{"formula": "Mg6RhAg", "sg": "I4/mmm, tetragonal", "case": "(100) surface, d_slab = 9.1 Å", "xc": "rev-vdW-DF2", "theoretical energy gap [eV]": 0.0}